Calculated properties

Pd₄In₃ (R-3) by LDA => D(E) averaged from about 0.4 eV below to about 0.4 eV above E_F 0.374 states/eV per atom
LiEuPSe₄ (Ama2), neutral Li-on-P antisite defect (LiP), 28-atom cell by r²SCAN => D(E) averaged from about 0.4 eV below to about 0.4 eV above E_F 0.651 states/eV per atom, spin polarization around the Fermi energy 83.81 %, M_tot per cell 26 μ_B, largest on-site spin moment 6.674 μ_B
BaAu (Pnma), Cu-on-Au substitution (CuAu), 1 in 16 by PBEsol => D(E) averaged from about 0.4 eV below to about 0.4 eV above E_F 0.643 states/eV per atom
Mg3Gd (Fm-3m) by HSE06 (remark: not the ground state) => D(E) averaged from about 0.4 eV below to about 0.4 eV above E_F 0.355 states/eV per atom, spin polarization around the Fermi energy 10.44 %, largest on-site spin moment 7.007 μ_B